Calculated properties

With HSE, we obtain for wurtzite GaN with Zn on 4.17% of the cation sites and Zr on 4.17% of the cation sites (stress-free, one quasi-random Ga44Zn2Zr2N48 cell, single domain) (remark: the same calculation in r2SCAN+rVV10 missed its lab check) a piezoelectric constant d33 of 3.3 pm/V, a piezoelectric constant d31 of -1.6 pm/V, a piezoelectric constant d15 of -3.1 pm/V and a piezoelectric constant d33,f of a clamped film (along c) of 2.43 pm/V.
Calculations on Ca- and Nb-codoped o-Hf$_{0.5}$Zr$_{0.5}$O$_{2}$ (Pca2₁), Ca at 6.25% and Nb at 12.5% of the cation sublattice (stress-free, one Hf$_{13}$Zr$_{13}$Nb$_{4}$Ca$_{2}$O$_{64}$ SQS, monodomain, 1 = long axis, 3 = polarization direction with fluorite as the nonpolar reference) with GGA-PBEsol (remark: not checked against measurements) yield a piezoelectric constant d33 of -2.6 pm/V, a piezoelectric constant d31 of -3.6 pm/V, a piezoelectric constant d32 of -2.6 pm/V, a piezoelectric constant d15 of -2.3 pm/V, a piezoelectric constant d24 of 11.3 pm/V and a piezoelectric constant d33,f of a clamped film (along c) of -4.59 pm/V.
With LDA, we obtain for Pca2₁ Hf$_{0.5}$Zr$_{0.5}$O$_{2}$ with 9.38% Be on cation sites, compensated by vacancies on 4.69% of O sites (stress-free, one Zr$_{15}$Hf$_{14}$Be$_{3}$O$_{61}$ SQS, monodomain, 1 = long axis, 3 = polarization direction with fluorite as the nonpolar reference) (remark: not checked against measurements) a piezoelectric constant d33 of -1.5 pm/V, a piezoelectric constant d31 of -0.6 pm/V, a piezoelectric constant d32 of -1.7 pm/V, a piezoelectric constant d15 of 0.1 pm/V, a piezoelectric constant d24 of 7.1 pm/V and a piezoelectric constant d33,f of a clamped film (along c) of -2.34 pm/V.
With r²SCAN, we obtain for wurtzite AlN with 4.17% Mg and 4.17% Ti on the cation sublattice (0 GPa, Al$_{44}$Mg$_{2}$Ti$_{2}$N$_{48}$ quasirandom supercell, single configuration, one polar domain) (remark: the same calculation in r2SCAN+rVV10 missed its lab check) a piezoelectric constant d33 of 5.9 pm/V, a piezoelectric constant d31 of -2.3 pm/V, a piezoelectric constant d15 of -2.4 pm/V and a piezoelectric constant d33,f of a clamped film (along c) of 4.44 pm/V.
Calculations on wurtzite Al$_{0.75}$Sc$_{0.25}$N alloyed with Hf at 8.33% of the metal sites and C at 8.33% of the non-metal sites (0 GPa, Al$_{32}$Sc$_{12}$Hf$_{4}$C$_{4}$N$_{44}$ quasirandom supercell, single configuration, one polar domain) with LDA (remark: the same calculation in r2SCAN+rVV10 missed its lab check) yield a piezoelectric constant d33 of 26.6 pm/V, a piezoelectric constant d31 of -9.5 pm/V, a piezoelectric constant d15 of -2.3 pm/V and a piezoelectric constant d33,f of a clamped film (along c) of 13.92 pm/V.
Calculations on wurtzite AlN with 4.17% Ga and 4.17% Y on the cation sublattice (0 GPa, Al$_{44}$Ga$_{2}$Y$_{2}$N$_{48}$ quasirandom supercell, single configuration, one polar domain) with LDA (remark: the same calculation in r2SCAN+rVV10 missed its lab check) yield a piezoelectric constant d33 of 6.9 pm/V, a piezoelectric constant d31 of -2.9 pm/V, a piezoelectric constant d15 of -3.7 pm/V and a piezoelectric constant d33,f of a clamped film (along c) of 4.89 pm/V.
With r2SCAN+rVV10, we obtain for Hf$_{0.5}$Zr$_{0.5}$O$_{2}$ in the polar orthorhombic Pca2_1 structure with La replacing 6.25% and Al replacing 6.25% of the cations, charge-balanced by vacancies on 3.12% of the O sites (stress-free, one Hf$_{14}$Zr$_{14}$La$_{2}$Al$_{2}$O$_{62}$ SQS, monodomain, 1 = long axis, 3 = polarization direction with fluorite as the nonpolar reference) (remark: not checked against measurements; the polar phase is strongly distorted) a piezoelectric constant d33 of -2.7 pm/V, a piezoelectric constant d31 of 3.9 pm/V, a piezoelectric constant d32 of -6.5 pm/V, a piezoelectric constant d15 of -0.9 pm/V, a piezoelectric constant d24 of 17.4 pm/V and a piezoelectric constant d33,f of a clamped film (along c) of -3.98 pm/V.
With r2SCAN+rVV10, we obtain for La- and P-codoped o-Hf$_{0.5}$Zr$_{0.5}$O$_{2}$ (Pca2₁), La at 6.25% and P at 6.25% of the cation sublattice (stress-free, one Hf$_{14}$Zr$_{14}$La$_{2}$P$_{2}$O$_{64}$ SQS, monodomain, 1 = long axis, 3 = polarization direction with fluorite as the nonpolar reference) (remark: not checked against measurements; the polar phase is strongly distorted; a more distorted form of the stress-free polar phase is lower; uncertain, as one strain is very soft; functionals disagree widely) a piezoelectric constant d33 of -0.4 pm/V.
With LDA, we obtain for HfO$_{2}$ in the polar orthorhombic Pca2_1 structure with La replacing 12.5% and Ce replacing 6.25% of the cations, charge-balanced by vacancies on 3.12% of the O sites (stress-free, one Hf$_{26}$La$_{4}$Ce$_{2}$O$_{62}$ SQS, monodomain, 1 = long axis, 3 = polarization direction with fluorite as the nonpolar reference) (remark: not checked against measurements; the polar phase is strongly distorted) a piezoelectric constant d33 of -1.7 pm/V, a piezoelectric constant d31 of 1.0 pm/V, a piezoelectric constant d32 of -1.1 pm/V, a piezoelectric constant d15 of 4.7 pm/V, a piezoelectric constant d24 of 7.6 pm/V and a piezoelectric constant d33,f of a clamped film (along c) of -1.78 pm/V.
With HSE, we obtain for wurtzite GaN with 25% Zn and 25% Hf on the cation sublattice (0 GPa, Ga$_{24}$Zn$_{12}$Hf$_{12}$N$_{48}$ quasirandom supercell, single configuration, one polar domain) (remark: the same calculation in r2SCAN+rVV10 missed its lab check) a piezoelectric constant d33 of 20.6 pm/V, a piezoelectric constant d31 of -7.1 pm/V, a piezoelectric constant d15 of -3.1 pm/V and a piezoelectric constant d33,f of a clamped film (along c) of 12.35 pm/V.
With r2SCAN+rVV10, we obtain for w-Al$_{0.67}$Sc$_{0.33}$N:Ga with Ga at 25% of cation sites (0 GPa, Al$_{20}$Sc$_{16}$Ga$_{12}$N$_{48}$ quasirandom supercell, single configuration, one polar domain) (remark: this method missed its lab check) a piezoelectric constant d33 of 18.0 pm/V, a piezoelectric constant d31 of -6.7 pm/V, a piezoelectric constant d15 of -2.8 pm/V and a piezoelectric constant d33,f of a clamped film (along c) of 10.03 pm/V.
Calculations on charge-compensated wurtzite Ga$_{0.75}$Sc$_{0.25}$N with 4.17% of the cation sites and 4.17% of the N sites vacant (0 GPa, Ga$_{34}$Sc$_{12}$N$_{46}$ quasirandom supercell, single configuration, one polar domain) with LDA (remark: the same calculation in r2SCAN+rVV10 missed its lab check) yield a piezoelectric constant d33 of 6.7 pm/V, a piezoelectric constant d31 of -4.4 pm/V, a piezoelectric constant d15 of -9.4 pm/V and a piezoelectric constant d33,f of a clamped film (along c) of 3.49 pm/V.
Calculations on Y,F-codoped polar orthorhombic Hf$_{0.5}$Zr$_{0.5}$O$_{2}$ (Pca2₁) with Y on 6.25% of cation sites and F on 3.12% of anion sites (stress-free, one Hf$_{15}$Zr$_{15}$Y$_{2}$O$_{62}$F$_{2}$ SQS, monodomain, 1 = long axis, 3 = polarization direction with fluorite as the nonpolar reference) with GGA-PBEsol (remark: not checked against measurements) yield a piezoelectric constant d33 of -2.2 pm/V, a piezoelectric constant d31 of -2.3 pm/V, a piezoelectric constant d32 of -2.4 pm/V, a piezoelectric constant d15 of -2.8 pm/V, a piezoelectric constant d24 of 8.4 pm/V and a piezoelectric constant d33,f of a clamped film (along c) of -3.72 pm/V.
With GGA-PBEsol, we obtain for wurtzite AlN with 12.5% Zn and 12.5% Si on the cation sublattice (0 GPa, Al$_{36}$Zn$_{6}$Si$_{6}$N$_{48}$ quasirandom supercell, single configuration, one polar domain) (remark: the same calculation in r2SCAN+rVV10 missed its lab check) a piezoelectric constant d33 of 5.2 pm/V, a piezoelectric constant d31 of -2.3 pm/V, a piezoelectric constant d15 of -3.4 pm/V and a piezoelectric constant d33,f of a clamped film (along c) of 3.78 pm/V.
Calculations on wurtzite Al0.75Sc0.25N with compensating vacancies on 4.17% of the cation sites and compensating vacancies on 4.17% of the N sites (stress-free, one quasi-random Al34Sc12N46 cell, single domain) with GGA-PBEsol yield a piezoelectric constant d33 of 33.7 pm/V, a piezoelectric constant d31 of -10.3 pm/V, a piezoelectric constant d15 of -2.0 pm/V and a piezoelectric constant d33,f of a clamped film (along c) of 19.21 pm/V.
With r²SCAN, we obtain for Pca2₁ HfO$_{2}$ with Zr on 75% of cation sites, the dopants filling neighbouring cation planes one after another along a (no applied stress, Zr$_{24}$Hf$_{8}$O$_{64}$ model cell, single-domain crystal, axis convention: 1 the longest axis, 3 parallel to P on the fluorite-referenced branch) (remark: not checked against measurements) a piezoelectric constant d33 of -1.8 pm/V, a piezoelectric constant d31 of -3.7 pm/V, a piezoelectric constant d32 of -2.6 pm/V, a piezoelectric constant d15 of -3.5 pm/V, a piezoelectric constant d24 of 7.9 pm/V and a piezoelectric constant d33,f of a clamped film (along c) of -3.71 pm/V.
With HSE, we obtain for wurtzite AlN with 8.33% Mg and 4.17% Ta on the cation sublattice (0 GPa, Al$_{42}$Mg$_{4}$Ta$_{2}$N$_{48}$ quasirandom supercell, single configuration, one polar domain) (remark: the same calculation in r2SCAN+rVV10 missed its lab check) a piezoelectric constant d33 of 7.3 pm/V, a piezoelectric constant d31 of -2.8 pm/V, a piezoelectric constant d15 of -2.6 pm/V and a piezoelectric constant d33,f of a clamped film (along c) of 5.35 pm/V.
Calculations on Pca2₁ ZrO$_{2}$ with 6.25% Ga on cation sites, compensated by vacancies on 1.56% of O sites (stress-free, one Zr$_{30}$Ga$_{2}$O$_{63}$ SQS, monodomain, 1 = long axis, 3 = polarization direction with fluorite as the nonpolar reference) with GGA-PBEsol (remark: not checked against measurements) yield a piezoelectric constant d33 of -1.6 pm/V, a piezoelectric constant d31 of -1.5 pm/V, a piezoelectric constant d32 of -4.3 pm/V, a piezoelectric constant d15 of -3.7 pm/V, a piezoelectric constant d24 of 16.0 pm/V and a piezoelectric constant d33,f of a clamped film (along c) of -3.49 pm/V.
Calculations on polar orthorhombic (Pca21) ZrO2 with Gd on 12.5% of the cation sites, Ti on 6.25% of the cation sites and compensating vacancies on 3.12% of the O sites (stress-free, one quasi-random Zr26Gd4Ti2O62 cell, single domain, axis 1 the long one and 3 along the polarization as counted from fluorite) with GGA-PBEsol (remark: not checked against measurements; the polar phase is strongly distorted) yield a piezoelectric constant d33 of -1.2 pm/V, a piezoelectric constant d31 of -0.4 pm/V, a piezoelectric constant d32 of -0.9 pm/V, a piezoelectric constant d15 of 0.9 pm/V, a piezoelectric constant d24 of 12.1 pm/V and a piezoelectric constant d33,f of a clamped film (along c) of -1.70 pm/V.
Calculations on Pca2₁ Hf$_{0.5}$Zr$_{0.5}$O$_{2}$ with 6.25% Fe on cation sites, compensated by vacancies on 1.56% of O sites (stress-free, one Hf$_{15}$Zr$_{15}$Fe$_{2}$O$_{63}$ SQS, monodomain, 1 = long axis, 3 = polarization direction with fluorite as the nonpolar reference) with r²SCAN (remark: not checked against measurements) yield a piezoelectric constant d33 of -2.0 pm/V, a piezoelectric constant d31 of -6.2 pm/V, a piezoelectric constant d32 of -2.6 pm/V, a piezoelectric constant d15 of -4.8 pm/V, a piezoelectric constant d24 of 8.1 pm/V and a piezoelectric constant d33,f of a clamped film (along c) of -4.15 pm/V.
Calculations on wurtzite AlN with 16.7% Ga and 16.7% Gd on the cation sublattice (0 GPa, Al$_{32}$Ga$_{8}$Gd$_{8}$N$_{48}$ quasirandom supercell, single configuration, one polar domain) with LDA (remark: the same calculation in r2SCAN+rVV10 missed its lab check) yield a piezoelectric constant d33 of 8.6 pm/V, a piezoelectric constant d31 of -3.8 pm/V, a piezoelectric constant d15 of -5.1 pm/V and a piezoelectric constant d33,f of a clamped film (along c) of 5.58 pm/V.
With r²SCAN, we obtain for polar orthorhombic (Pca21) ZrO2 with La on 6.25% of the cation sites and H on 3.12% of the anion sites (stress-free, one quasi-random Zr30La2O62H2 cell, single domain, axis 1 the long one and 3 along the polarization as counted from fluorite) (remark: not checked against measurements) a piezoelectric constant d33 of -2.1 pm/V, a piezoelectric constant d31 of -4.3 pm/V, a piezoelectric constant d32 of -2.7 pm/V, a piezoelectric constant d15 of -4.3 pm/V, a piezoelectric constant d24 of 7.6 pm/V and a piezoelectric constant d33,f of a clamped film (along c) of -4.24 pm/V.
With GGA-PBEsol, we obtain for w-Al$_{0.67}$Sc$_{0.33}$N:Gd with Gd at 8.33% of cation sites (0 GPa, Al$_{28}$Sc$_{16}$Gd$_{4}$N$_{48}$ quasirandom supercell, single configuration, one polar domain) (remark: the same calculation in r2SCAN+rVV10 missed its lab check) a piezoelectric constant d33 of 32.3 pm/V, a piezoelectric constant d31 of -12.1 pm/V, a piezoelectric constant d15 of -3.3 pm/V and a piezoelectric constant d33,f of a clamped film (along c) of 14.90 pm/V.
Calculations on Hf$_{0.5}$Zr$_{0.5}$O$_{2}$ in the polar orthorhombic Pca2_1 structure with Al replacing 12.5% and Ti replacing 6.25% of the cations, charge-balanced by vacancies on 3.12% of the O sites (stress-free, one Hf$_{13}$Zr$_{13}$Al$_{4}$Ti$_{2}$O$_{62}$ SQS, monodomain, 1 = long axis, 3 = polarization direction with fluorite as the nonpolar reference) with r²SCAN (remark: not checked against measurements; the polar phase is strongly distorted; a more distorted form of the stress-free polar phase is lower; uncertain, as one strain is very soft) yield a piezoelectric constant d33 of -7.8 pm/V, a piezoelectric constant d31 of -15.2 pm/V, a piezoelectric constant d32 of 1.3 pm/V, a piezoelectric constant d15 of -18.8 pm/V and a piezoelectric constant d24 of 3.0 pm/V.
With LDA, we obtain for wurtzite Al$_{0.67}$Sc$_{0.33}$N with 8.33% Zn and 8.33% Hf on the cation sublattice (0 GPa, Al$_{24}$Sc$_{16}$Hf$_{4}$Zn$_{4}$N$_{48}$ quasirandom supercell, single configuration, one polar domain) (remark: the same calculation in r2SCAN+rVV10 missed its lab check; uncertain, as one strain is very soft; functionals disagree widely) a piezoelectric constant d33 of 214.4 pm/V.
Calculations on wurtzite AlN with Dy on 8.33% of the cation sites (stress-free, one quasi-random Al44Dy4N48 cell, single domain) with HSE (remark: the same calculation in r2SCAN+rVV10 missed its lab check) yield a piezoelectric constant d33 of 7.3 pm/V, a piezoelectric constant d31 of -3.0 pm/V, a piezoelectric constant d15 of -3.0 pm/V and a piezoelectric constant d33,f of a clamped film (along c) of 5.12 pm/V.
With LDA, we obtain for w-AlN:B with B at 12.5% of cation sites (0 GPa, Al$_{42}$B$_{6}$N$_{48}$ quasirandom supercell, single configuration, one polar domain) (remark: the same calculation in r2SCAN+rVV10 missed its lab check) a piezoelectric constant d33 of 5.1 pm/V, a piezoelectric constant d31 of -2.1 pm/V, a piezoelectric constant d15 of -2.2 pm/V and a piezoelectric constant d33,f of a clamped film (along c) of 3.78 pm/V.
Calculations on wurtzite AlN with 16.7% Ga and 16.7% Lu on the cation sublattice (0 GPa, Al$_{32}$Ga$_{8}$Lu$_{8}$N$_{48}$ quasirandom supercell, single configuration, one polar domain) with LDA (remark: the same calculation in r2SCAN+rVV10 missed its lab check) yield a piezoelectric constant d33 of 9.8 pm/V, a piezoelectric constant d31 of -4.0 pm/V, a piezoelectric constant d15 of -3.8 pm/V and a piezoelectric constant d33,f of a clamped film (along c) of 6.30 pm/V.
Calculations on B4-type AlN with 25% of its cation sites occupied by La, columnar dopant ordering along the c axis (no applied stress or strain, Al$_{36}$La$_{12}$N$_{48}$ cell, mono-domain) with GGA-PBEsol (remark: the same calculation in r2SCAN+rVV10 missed its lab check) yield a piezoelectric constant d33 of 4.3 pm/V, a piezoelectric constant d31 of -2.2 pm/V, a piezoelectric constant d15 of -8.3 pm/V and a piezoelectric constant d33,f of a clamped film (along c) of 3.14 pm/V.
Calculations on wurtzite GaN with 25% Ca and 25% Zr on the cation sublattice (0 GPa, Ga$_{24}$Ca$_{12}$Zr$_{12}$N$_{48}$ quasirandom supercell, single configuration, one polar domain) with r2SCAN+rVV10 (remark: this method missed its lab check) yield a piezoelectric constant d33 of 35.8 pm/V, a piezoelectric constant d31 of -13.1 pm/V, a piezoelectric constant d15 of -4.3 pm/V and a piezoelectric constant d33,f of a clamped film (along c) of 16.05 pm/V.
With HSE, we obtain for wurtzite Al$_{0.75}$Sc$_{0.25}$N alloyed with Be at 2.08% of the metal sites and O at 2.08% of the non-metal sites (0 GPa, Al$_{35}$Sc$_{12}$BeN$_{47}$O quasirandom supercell, single configuration, one polar domain) (remark: the same calculation in r2SCAN+rVV10 missed its lab check) a piezoelectric constant d33 of 15.5 pm/V, a piezoelectric constant d31 of -5.7 pm/V, a piezoelectric constant d15 of -2.3 pm/V and a piezoelectric constant d33,f of a clamped film (along c) of 9.47 pm/V.
With r²SCAN, we obtain for wurtzite AlN with 8.33% Ga and 8.33% Y on the cation sublattice (0 GPa, Al$_{40}$Ga$_{4}$Y$_{4}$N$_{48}$ quasirandom supercell, single configuration, one polar domain) (remark: the same calculation in r2SCAN+rVV10 missed its lab check) a piezoelectric constant d33 of 6.3 pm/V, a piezoelectric constant d31 of -2.6 pm/V, a piezoelectric constant d15 of -3.5 pm/V and a piezoelectric constant d33,f of a clamped film (along c) of 4.53 pm/V.